Crystal; Symmetry; System; Theory; Density of states within about 0.4 eV of the Fermi level [states/eV per atom]
C15 ZrMo₂; -; Nb_{Mo} defect, 25% Nb; AM05; 0.790
orthorhombic PdS₂; -; neutral v_{S} defect, 24-atom cell; DFT-LDA; 0.291
B₃N₂P; P3m1; O_{N} defect (site 1 of 2), 12.5% O; GFN1-xTB (tight binding); 0.054
HfTiSi₄; Amm2; Ga_{Si} defect (site 3 of 4), 5% Ga; GGA-PBE; 0.250